DFT results

| compound | symmetry | system | method | remark | result |
|---|---|---|---|---|---|
| Cl2 F4 Rb2 W1 | C2/m | (010)-oriented surface, 9.2 Å thick film | r²SCAN+SOC | - | electron affinity χ 2.80 eV |
| Ag2 Ni1 O2 | R3̄m | N_O defect, 7.14% N-doped | DFT (r2SCAN) | doubtful | spin polarisation in the vicinity of the Fermi level 75.12 %; net spin magnetisation per cell 4.856 μB |
| ordered Cd₀.₂Hg₀.₆Zn₀.₂S | Cm | neutral Hᵢ defect, 30-atom supercell, referenced to the pure elements | MS-PBEl | doubtful: it includes the strain energy of another functional's geometry | ΔE_f 1.15 eV |
| Hf1 N6 Nb1 Ti4 | P4mm | neutral Ti_Nb defect, 48-atom supercell | DFT (r2SCAN) | - | N(E) within ~0.4 eV of E_F 0.409 states/eV per atom |
| Br2 Cl2 Mg1 Rb2 | I4/mmm | neutral V_Br defect, 35-atom supercell | DFT (r2SCAN) | - | net spin magnetisation per cell 0.999 μB; largest atomic spin magnetic moment 0.069 μB |
| B1 Ir6 Y2 | Fm3̄m | - | DFT (r2SCAN) | - | N(E) within ~0.4 eV of E_F 0.463 states/eV per atom; isotropic shear modulus μ (Hill approximation) 124.0 GPa; Young's modulus E in the Hill approximation 317.1 GPa; c11 386.8 GPa; c12 164.8 GPa; c44 133.5 GPa |
| Ti3Ag | P4/nmm | (100) surface, 8.6 Å film | PET-OMAD-S (machine-learned potential) | - | surface energy γ 1.91 J/m² |
| CuSn4 | P4/nbm | (100) surface, 6.3 Å film | DFT (r2SCAN) | doubtful | vacuum work function 4.18 eV |
| Ga1 Hf6 In1 N1 | F4̄3m | - | DFT-PBEsol | - | aggregate compressional wave velocity V_P 3.982 km/s; v_t (polycrystal) 1.901 km/s; Debye temperature from elastic wave velocities 241.0 K |
| Zr2ZnN | R-3m | - | HISS+SOC | - | calculated E_gap 0.00 eV |
| Co6LiZnGa4 | I4/mmm | - | DFT-PBEsol | - | N(E) within ~0.4 eV of E_F 0.896 states/eV per atom; isotropic shear modulus μ (Hill approximation) 92.83 GPa; Young's modulus E in the Hill approximation 236.7 GPa; max. Γ phonon freq. (computed cell) 494.4 cm^-1; alloy formation enthalpy from the P4/mmm parent compounds Co₃ZnGa₂ and Co₃LiGa₂ -22.59 meV/atom; Poisson's ratio (Voigt–Reuss–Hill average) 0.275 |
| Hf4 In5 Mg1 | P4/mmm | neutral V_Hf defect (site 2 of 2), 40-atom supercell, referenced to the pure elements | SevenNet-0 (machine-learned potential) | - | ΔE_f 1.16 eV |
| Br5 Cl1 Li1 Rb1 Sn1 | P1 | - | r²SCAN50 | - | calculated E_gap 5.93 eV |
| Al2 Au1 Ti3 | Cmmm | - | EAM (force field) | without LO-TO splitting | maximum zone-center phonon frequency (no LO-TO splitting) 266 cm^-1 |
| Sc4Ir2Rh | R-3m | - | DFT (LDA) | - | N(E) within ~0.2 eV of E_F 0.561 states/eV per atom |
| GaBAs2 | P3m1 | (11-20) surface, 11.0 Å film | PBEsol+D3(BJ) | doubtful: it includes the strain energy of another functional's geometry | surface energy γ 0.74 J/m² |
| ordered Mg₀.₅Cd₀.₅Se₀.₇₅Te₀.₂₅ | Cm | neutral V_Cd defect (next to 2 Se and 2 Te), 32-atom supercell | evGW0@r²SCAN | - | calculated largest E_g near the Fermi energy 2.240 eV; calculated ε(lowest unoccupied) − ε(highest occupied) 2.240 eV |
| As1 Ga2 In4 N5 | P1 | Si_Ga defect (4-fold site), 1 out of 4 | DFT (r2SCAN) | - | ΔE_sub -0.03 eV |
| Ag1 Ga1 Mg2 Te4 | I4̄2m | Sn_Ga defect, 1 out of 4 | r²SCAN+rVV10 | doubtful: it includes the strain energy of another functional's geometry | ΔE_sub 1.18 eV |
| ZrTi2O6 | C2 | - | AK13 | - | calculated largest E_g near the Fermi energy 4.206 eV; calculated ε(lowest unoccupied) − ε(highest occupied) 4.206 eV |
| ZnHgSe2 | Cm | - | DFT-PBEsol | - | isotropic shear modulus μ (Hill approximation) 20.07 GPa; Young's modulus E in the Hill approximation 53.92 GPa; max. Γ phonon freq. (computed cell) 215.2 cm^-1; Poisson's ratio (Voigt–Reuss–Hill average) 0.344; aggregate compressional wave velocity V_P 3.490 km/s; v_t (polycrystal) 1.704 km/s |
| Cl1 Cu1 Se1 Te1 | P2₁/c | - | r²SCAN+D4 | doubtful | CBM effective mass 0.86 mₑ |
| Al1 Ba2 Te4 | P2₁/m | I_Te defect (site 1 of 3), 1 out of 16 | HSE12s | doubtful: this method may have relaxed the cell to another structure than the given one | N(E) within ~0.4 eV of E_F 0.087 states/eV per atom |
| ScNiSn | F-43m | (110) surface, 10.8 Å film | vdW-DF-cx | - | vacuum work function 3.97 eV |